Compound & Space group & Method & Bulk modulus K [GPa] \\
\hline
Ba$_3$Cu$_2$O$_5$ & Immm & r²SCAN & 98 \\
Pr$_2$NiGe$_3$ & P6/mmm & r²SCAN & 91 \\
MnNiP$_2$ & Pmc2$_1$ & r²SCAN & 92 \\
Ni2(TeO3)Cl2 & P21/m & r²SCAN+U+rVV10 & 57 \\
Y4AsTe3 & Cmmm & r²SCAN+rVV10 & 69 \\
La2Pb5 & Cmmm & r²SCAN+rVV10 & 55 \\
Ba$_{16}$Mn$_7$CrO$_{32}$ & C2/m & r²SCAN+U & 103 \\
Li2CuSb & F-43m & r²SCAN+rVV10 & 59 \\